Simulation summary

When the gas-phase dissociation Mg(OEt)2 → Mg(OEt) + OEt is calculated with r2SCAN-D4//ωB97X-D3(BJ) (remark: not checked against measurements; a structure keeps a stray imaginary mode), the ΔE_diss(0 K) is 3.72 eV.
When the gas-phase dissociation InMe(vinyl) → In(vinyl) + CH3 is calculated with B2GP-PLYP-D3(BJ)//ωB97X-D3(BJ) (remark: not checked against measurements), the ΔE_diss(0 K) is 0.96 eV.
We ran PBE0-D3(BJ)//ωB97X-D3(BJ) on gas-phase HfCl(NH3) fragmenting into Hf(NH3) and atomic chlorine (remark: not checked against measurements) and found that its ΔE_diss(0 K) is 5.52 eV.
When gas-phase GaHFCl fragmenting into GaHF and atomic chlorine is calculated with PBE0-D3(BJ)//ωB97X-D3(BJ) (remark: not checked against measurements), the ΔE_diss(0 K) is 4.28 eV.
We ran PBE0-D3(BJ)//ωB97X-D3(BJ) on the unimolecular gas-phase decomposition of Mo(O2CH)3 to Mo(O2CH)2 + O2CH (remark: not checked against measurements) and found that its ΔE_diss(0 K) is 3.95 eV.
We ran B2GP-PLYP-D3(BJ)//ωB97X-D3(BJ) on the gas-phase dissociation nPrCHO → CH2CH2CHO + CH3 (parent molecule: butanal) (remark: not checked against measurements) and found that its ΔE_diss(0 K) is 3.67 eV.
We ran B2GP-PLYP-D3(BJ)//ωB97X-D3(BJ) on the gas-phase dissociation TiCl2(OtBu) → TiCl2 + OtBu (remark: not checked against measurements) and found that its ΔE_diss(0 K) is 4.82 eV.
When the gas-phase dissociation SiH(NHMe) → Si(NHMe) + H is calculated with r2SCAN-D4//ωB97X-D3(BJ) (remark: not checked against measurements), the ΔE_diss(0 K) is 3.07 eV.